alpha-TeVO4, Ta_V, 1 in 8
functional: HSE06
computed widest gap in the density of states around EF: 2.337 eV
computed occupied-unoccupied gap: 2.337 eV
net μ_spin per cell: 8 Bohr magnetons
maximum local spin moment: 1.624 Bohr magnetons

(010)-oriented Mg8Au3Bi2 surface (space group Cmmm), 14.6 Å film
functional: HSE12s
remark: doubtful: it includes the strain energy of another functional's geometry
surface formation energy: 0.60 J/m^2

(11-20)-oriented MnPdS2 surface (space group R-3m), 9.3 Å film
functional: r2SCAN
mean distance to the closest neighbouring atom: 2.302 angstrom
slab thickness between the outermost nuclei: 8.426 angstrom
minimum nearest-neighbour distance: 2.257 angstrom

ScMnFe4 (space group F-43m), Os_Fe, 1 in 16
functional: r2SCAN
lattice parameter along the a axis: 6.928 angstrom
average distance from the impurity site to the 6 nearest atoms: 2.483 angstrom
lattice volume change on a per-atom basis: -1.005 %

gallium diiodide (GaI2) (space group C2), (100) surface, 16.5 Å film
functional: HSE06
computed energy gap: 3.39 eV

TaCo4Al3 (space group I4/mmm), (100) surface, 6.1 Å film
functional: PBEsol
vacuum work function: 4.87 eV

Cu3Au-type Pt3In, Ni_Pt, 1 in 24
functional: MACE-MPA-0 (machine-learned potential)
energy of substitution: 0.33 eV

InSiTe3 (space group P-31m), Lu_In, 1 in 6
functional: rVV10
energy of substitution: -2.37 eV